Simulation summary

r²SCAN with spin-orbit coupling, by independent particles and with the shift to HSE06's gap, at long wavelengths run on Ca4AsCl5 in P-3m1, gap: HSE06, wavelength: 589, thickness: 500 finished: static refractive index (independent-particle approximation with spin-orbit coupling) = 1.88, independent-particle birefringence in the long-wavelength limit including SOC = 0.008
r²SCAN run on SrGeH in Cmcm finished: net spin moment = 0.00 μB per atom
rev-vdW-DF2 run on GeCl2 in Pnnm finished: net spin moment = 0.00 μB per atom
r²SCAN+rVV10 run on Ge2SbTe2I3 in R3m finished: heat of formation = -0.21 eV atom⁻¹